Simulation summary

Mg3SnSi2O8 [#12] / HSE06 hybrid DFT / calculated smallest direct gap 3.545 eV
LiCoC2O6 [#148] / DFT (PBEsol) / calculated smallest direct gap 1.408 eV
Sr2GeO4 (strontium orthogermanate) [#40] / DD-RSH-CAM / calculated smallest direct gap 6.682 eV
HfZrSe3Te [#6] / r2SCAN+rVV10 (remark: doubtful: the gap is so narrow that the bands may be crossed or inverted) / calculated smallest direct gap 0.286 eV